Simulation summary

According to DFT (r2SCAN), an O atom (bonded to 2 In, 1 Ga and 1 Zn; 3.69 Å from the defect) at an O vacancy (charge +2; the missing O was bonded to 3 In; nearest metals In at 1.9 Å, In at 2.3 Å, In at 2.3 Å, Ga at 3.0 Å and Ga at 3.5 Å) in InGaZnO$_4$ quenched into the amorphous state at 3 K ps⁻¹ (remark: not checked against measurements; a learned potential made the glass; without the cell's charged background, about 0.2 eV higher per unit of positive charge; with the core hole its sign may differ) has an initial-state O 1s core-level shift (CLS) from the mean O binding energy in the defect-free film of -0.14 eV and a change in the atom's initial-state O 1s binding energy on introducing the defect of -0.32 eV.